Computed values

HSE06 gives Mn replacing Ru in As12 Pr1 Ru4 (Im-3) (sublattice concentration 1/8) a density of states within about 0.4 eV of the Fermi level of 0.280 states/eV per atom, a spin polarisation near the Fermi level of 56.32 %, a net spin moment of the cell of 7.384 μB and a largest spin moment on one atom of 3.170 μB.
HSE06 gives a neutral Mg vacancy in MgZr3Ti2 (P4/mmm) (24-atom cell) a density of states within about 0.4 eV of the Fermi level of 0.879 states/eV per atom.